DFT (r2SCAN) predicts that the In–B complex (In_Si–B_Si) in Si (silicon) (defect charge 0, point group C3v) (remark: the structure may be metastable in r2SCAN; the ground state's spin is unsure) has a ⟨d(B–Si)⟩ (defect B, 3 neighbors, 64-site cell, 1 k-point) of 2.040 Å and a net spin magnetic moment of 0 Bohr magnetons.